Calculated properties

1. Ge6SiO8 in F-43m: HSE computed bandgap energy 3.46 eV
2. La2Pt8NiPd in P6/mmm, -1% biaxial strain in the (10-10) plane: HSEsol computed bandgap energy 0.00 eV
3. rock-salt gallium monotelluride, at 4 GPa: SCAN computed bandgap energy 0.00 eV [experiment: GaTe (C2/m) at ambient pressure: band gap 1.69 eV]
4. hexagonal GaMnNb in P63/mmc, no. 194: LDA computed bandgap energy 0.00 eV
5. Ba4AsCl5 in Immm, on the lattice of Ba4AsBr5: HSE computed bandgap energy 2.41 eV
6. tetragonal MoPt3Si2 in P4/mmm, no. 123: r²SCAN-L computed bandgap energy 0.00 eV
7. KNbO3 in P4mm, +3.6% shear strain between [110] and [001]: GW (G₀W₀@r²SCAN) computed bandgap energy 3.49 eV
8. trigonal Ba3MnO6Sb2 in P-3m1, no. 164: GGA-PBEsol computed bandgap energy 0.00 eV